gaseous SbCl5 (from the crystal with space group C2221) was studied in rev-vdW-DF2, where its dipole moment equals 0.00 D, its lowest harmonic wavenumber equals 53 cm-1 and its mean Sb-Cl bond length equals 2.350 Å.
Within harmonic transition-state theory on r2SCAN+rVV10//rev-vdW-DF2, the reaction MoOCl3* → MoOCl2* + Cl* on Mo/Si-terminated tetragonal MoSi2(110) (remark: the same calculation in rev-vdW-DF2 missed its lab check on barriers) is found to have a log10 of the forward rate constant in s⁻¹ (200 °C) of 9.9, a log10 of the forward rate constant in s⁻¹ (300 °C) of 10.4, a log10 of the forward rate constant in s⁻¹ (400 °C) of 10.8, a log10 of the backward rate constant in s⁻¹ (300 °C, per site at unit coverages) of 11.0 and a log10 of the reaction probability per collision from the gas (300 °C) of 0.0.
Within BEEF-vdW on rescaled rev-vdW-DF2 geometries, Ag in place of one Si atom in the top plane of the Si-terminated tetragonal WSi2(112) surface (remark: the same calculation in rev-vdW-DF2 missed its lab check on pure metals) is found to have a substitution energy (Ag taken from solid Ag, Si returned to solid Si) of 0.46 eV and a segregation energy (from the like site 4.4 Å deep, negative if this site is favored) of -2.70 eV.
dissociative electron attachment to gas-phase NiO producing Ni⁻ and O was studied in B2GP-PLYP-D3(BJ)//ωB97X-D3(BJ) (remark: not checked against measurements; the double hybrid and the other functionals disagree; spin-contaminated), where its thermochemical threshold energy at 0 K equals 1.67 eV.
Substitutional aluminum complexed with substitutional gold in diamond cubic silicon (net spin moment: 1 μB for charge +1, 2 μB for charge 0) was studied in HSE (remark: the spin is unsure), where its transition level above valence band (+1/0) equals 0.15 eV and its transition level below conduction band (+1/0) equals 0.99 eV.
Within transition-state theory on ωB97M-V//PBE0-D3(BJ), the gas-phase reaction Co(MeCp)(chd) + H2 → CoH(chd) + MeCpH (chd: 1,3-cyclohexadiene) (remark: not checked against measurements; the products need a change of spin; oxidative addition wasn't searched) is found to have a log10 of the rate per molecule in s⁻¹ under 100 Pa of the co-reactant (200 °C) of -19.2, a log10 of the rate per molecule in s⁻¹ under 100 Pa of the co-reactant (300 °C) of -15.2 and a log10 of the rate per molecule in s⁻¹ under 100 Pa of the co-reactant (400 °C) of -12.4.
Within PBEsol on r2SCAN geometries, Sc on Ga's site at the prismatic stacking fault on (11-20) in GaN (space group P63mc) (with a shift of 1/2[1-101], charge 0) (remark: not checked against measurements) is found to have a segregation energy (on the site nearest the fault plane, negative if bound) of -0.173 eV.
Within PBE0-D3(BJ), the gas-phase reaction Pd(acnac)2 → Pd(acnac) + acnac (acnac: 4-methylamino-3-penten-2-onato) is found to have a Pd-N distance to the leaving ligand in the reactant of 2.032 Å, a Pd-O distance to the leaving ligand in the reactant of 1.982 Å, a total Wiberg-Mayer bond order to the leaving ligand of 0.83, a Bader charge on the leaving ligand in the reactant of -0.44 e and an electronic dissociation energy to unrelaxed fragments of 439 kJ/mol.
the gas-phase dissociative electron attachment e⁻ + RuCpEt(CO)2 → RuCpEt(CO)⁻ (rearranged) + CO was studied in B2GP-PLYP-D3(BJ)//ωB97X-D3(BJ) (remark: not checked against measurements), where its thermochemical threshold energy at 0 K equals 0.99 eV.
A Ga atom (neighbours O at 1.84, 1.84 and 1.85 Å; H at 1.73 Å; nearest metal Zn at 2.78 Å; 1.73 Å from the defect) at an O vacancy holding one H (charge 0; as H on metal; the missing O was bonded to 2 Ga and 1 Zn; nearest metals Ga at 1.9 Å, Ga at 2.0 Å, Ga at 2.5 Å, Zn at 2.5 Å and Zn at 3.1 Å) in amorphous Ga-Zn oxide (Ga:Zn = 1:5) was studied in HSE06 on r2SCAN geometries (remark: not checked against measurements; a learned potential made the glass; this method's Ga and In couplings were 30 to 70% too small in two measured radicals; the isotropic part lacks core polarization; this form is never the stable one in HSE06), where its isotropic ⁶⁹Ga hyperfine coupling equals 35.6 MHz, its principal ⁶⁹Ga hyperfine value (smallest in size) equals 32.4 MHz, its principal ⁶⁹Ga hyperfine value (middle in size) equals 33.2 MHz and its principal ⁶⁹Ga hyperfine value (largest in size) equals 41.3 MHz.
Within r2SCAN+rVV10, the reaction O-H* + Mo(PhEt)2 → O-Mo(PhEt)(PhEt·H)* (Mo(PhEt)2 = bis(ethylbenzene)molybdenum) on methylated a-SiO₂ slab modeling SiOCH, bearing 2.8 Si-CH₃ groups and 1.4 OH groups per nm² (surface cell area 1.45 nm²) (remark: not checked against measurements; one patch of a glass that a learned potential made; the slab may have a lower form) is found to have a reaction energy (from the separated reactants to the adsorbed products) of -0.58 eV.
Within r2SCAN on r2SCAN+rVV10 geometries, a C atom (bonded to 3 H and O; one of 3 alike) of intact adsorbed Si(nPr)(OMe)3 on monoclinic HfO₂(-111) hydroxylated to 2.3 bridged and 2.3 terminal OH groups/nm² (at a coverage of 0.76/nm²) is found to have a Bader charge of C (ground state) of 0.42 e, a Bader charge of C (with the core hole, counting its charge) of -0.59 e, an adsorbate's gain of Bader electrons with the core hole (which overstates the charge transfer) of 0.15 and a range of the initial-state C 1s shifts over the like atoms (highest less lowest) of 0.25 eV.
the reaction Ru(CH2CHCHCH2)(PhEt)* → Ru(CH2CHCHCH)(PhEt)* + H* on Ru(0001) precovered with 7.5 NH per nm² (1.59 nm² cell, PhEt: ethylbenzene) was studied in harmonic transition-state theory on RPBE//rev-vdW-DF2 (remark: may be too fast, as any rise to the separated fragments isn't counted), where its log10 of the reaction probability per collision from the gas (300 °C, if the layer doesn't block it) equals -30.3.
The reaction Si-O + H2O → Si-OH + H-O of one molecule with one Si-O bond in PSG with a cation fraction P/(P + Si) of 1/9 (model Si₃₂P₄O₇₄) (single 1.63 Å bond picked for low TS energy, attacked Si 4-fold coordinated by O, leaving O 2-fold coordinated by Si, bond angle at that O 126°) was studied in transition-state theory on r2SCAN+rVV10 (remark: not checked against measurements; the glass is a bond-switching model; may be several orders of magnitude too high; no tunnelling or back reaction), where its log10 of the rate constant in s⁻¹ (once the molecule is beside the bond, 25 °C) equals -0.2 and its log10 of the rate per bond in s⁻¹ (in equilibrium with the gas at 1 bar, 25 °C) equals -0.4.
Within r²SCAN, an In atom (bonded to 5 O; 3.19 Å from the defect) at an O vacancy (charge +2; the missing O was bonded to 2 In and 1 Ga; nearest metals In at 2.1 Å, In at 2.2 Å, Ga at 2.2 Å, In at 3.2 Å and In at 3.9 Å) in a-In–Ga–Zn–O with cation ratio In:Ga:Zn = 4:1:1 (remark: such values missed their lab check, which had only other elements; a learned potential made the glass) is found to have a quadrupole coupling C_Q of ¹¹⁵In of 185 MHz and a field-gradient asymmetry η of 0.79.
HI* on Si-terminated Mo₅Si₃(110) was studied in detailed balance with unit sticking on r2SCAN+rVV10//rev-vdW-DF2 (remark: the same calculation in rev-vdW-DF2 missed its lab check on binding energies; some starts fell apart, so it may be short-lived), where its log10 of the desorption rate constant in s⁻¹ (200 °C) equals 9.7, its log10 of the desorption rate constant in s⁻¹ (300 °C) equals 10.6 and its log10 of the desorption rate constant in s⁻¹ (400 °C) equals 11.3.